DFT results

Formula, Symmetry, System, Theory, Remark, Result
Nb5WC2N4, P3m1, "neutral vacant C site (next to 6 Nb), 48-atom cell, from the pure elements", HSE06, doubtful: it includes the strain energy of another functional's geometry, formation energy 1.9 eV
MnPd11, Immm, -, PBEsol, not the ground state, electronic DOS in a window of about ±0.4 eV centered on the Fermi energy 1.445 states/eV per atom; spin polarization near the Fermi level 8.93 %; largest on-site spin moment 3.881 Bohr magnetons